{"formula": "three-coordinate F in the HfO2 layer of a HfO2 (4 nm)/SiO2 (1.6 nm) gate stack with an interface dipole of +0.2 V", "xc": "PBEsol", "equivalent oxide thickness [nm]": 2.50}